{"compound": "Al(N(CH3)2)2(Me-amd) adsorbed on Al/Cu-terminated η2-CuAl(001) (axes b < c < a)", "system": "Me-amd: N,N'-dimethylacetamidinate", "method": "detailed balance with unit sticking on optB88-vdW//rev-vdW-DF2", "remark": "the same calculation in rev-vdW-DF2 missed its lab check on binding energies", "log10 of the desorption rate constant in s⁻¹ at 200 °C": -9.9, "log10 of the desorption rate constant in s⁻¹ at 300 °C": -4.2, "log10 of the desorption rate constant in s⁻¹ at 400 °C": -0.2}
{"compound": "CoF₂ on the Co/Si-terminated (110) surface of CoSi₂", "method": "detailed balance with unit sticking on r²SCAN+rVV10//rev-vdW-DF2", "remark": "the same calculation in rev-vdW-DF2 missed its lab check on binding energies; some starts fell apart, so it may be short-lived", "log10 of the desorption rate constant in s⁻¹ at 200 °C": -7.9, "log10 of the desorption rate constant in s⁻¹ at 300 °C": -3.5, "log10 of the desorption rate constant in s⁻¹ at 400 °C": -0.5}